Simulation summary

formula  symmetry  case  theory  avg. 1NN radial relaxation around the defect (+ outward, − inward) [Å]  maximum displacement of a host atom from its unrelaxed position [Å]
In2GaP2As  Pm  neutral P vacancy (site 4 of 4), 24-atom cell  DFT (r2SCAN)  -0.131  0.251